1. alpha-Al2O3 [R-3c], Cd on Al's site, charge -1, atom: Al with 6 O at 1.90 to 1.93 Å, 2.9 Å from the defect: PBEsol ΔSCF on r2SCAN geometries (remark: such values missed their lab check, which had only other elements) Al 2p core-level shift relative to the perfect crystal -0.61 eV